TlCdO2Cl (R-3m) by rev-vdW-DF2 → D_calc 6.87 g cm⁻³, decomposition energy (negative if stable) 63 meV/atom